Compound & Case & Theory & Remark & Vacuum level on the side the polarization points toward minus that on the opposite side [eV] \\
\hline
vacuum-separated HfO$_2$ (011) slab containing 8 cation planes and constructed from the non-centrosymmetric orthorhombic structure (space group Pca2_1) & polar along c, peroxide formed by adding 1 O to each face of the 37 Å² cell & HSE06 on r2SCAN+rVV10 geometries & not checked against measurements; it may have no barrier to the lower form; only metastable & -1.26 \\